Calculated properties

NaMgHBr2 (Pmmm), at 2 GPa by r²SCAN → calculated lowest direct band-gap energy E_dir 4.909 eV